DFT-r2SCAN run on KAg3Au2 in Cmmm finished: formation enthalpy = -0.14 eV atom⁻¹
r2SCAN+rVV10 run on B1 LaTe finished: formation enthalpy = -1.84 eV atom⁻¹ [lab value: formation enthalpy -279.2 kJ/mol (298 K, Knudsen effusion mass spectrometry)]